At the r2SCAN+rVV10 with HSE06 band edges level, S vacancy in Ta2Sb2S7 in Imm2 (site 4d at 0 0.31 0.18, in the growth that favours it most) (remark: further charges may be stable) shows a formation energy for E_F in the middle of the band gap of 0.08 eV. At the r2SCAN+rVV10 with HSE06 band edges level, Bi vacancy in BiSb3Te6 in Cm (in the growth that favours it most) shows a formation energy for E_F in the middle of the band gap of 0.22 eV. According to r2SCAN with HSE06 band edges, Cl substituting for O in calcium pyroselenite (CaSe2O5) in Pbca (8c position, (x, y, z) = (0.1, 0.52, 0.18), growth chemical potentials minimizing the defect's E_form) has a formation energy for E_F in the middle of the band gap of 2.12 eV. At the r2SCAN with HSE06 band edges level, interstitial Mg in Mg3ZnO4 in Pm-3m (in the growth that favours it most) (remark: further charges may be stable) shows a formation energy for E_F in the middle of the band gap of 6.12 eV. At the r2SCAN+rVV10 with HSE06 band edges level, interstitial Cl in GaTeCl in Pnnm (Δμ at the growth limit of lowest defect ΔH_f) shows a formation energy for E_F in the middle of the band gap of 1.49 eV. At the r2SCAN+rVV10 with HSE06 band edges level, F substituting for Se in SrCaSe2 in P4/nmm (2c position, (x, y, z) = (0.25, 0.25, 0.38), growth chemical potentials minimizing the defect's E_form) (remark: further charges may be stable) shows a formation energy for E_F in the middle of the band gap of 0.02 eV. According to r2SCAN+rVV10 with HSE06 band edges, Zr on Sc's site in ScInSe2 in R3m (in the growth that favours it most) has a formation energy for E_F in the middle of the band gap of 0.27 eV. At the r2SCAN with HSE06 band edges level, N substituting for Si in dimagnesium silicide (Mg2Si) in Fm-3m (Δμ at the growth limit of lowest defect ΔH_f) shows a formation energy for E_F in the middle of the band gap of 2.58 eV.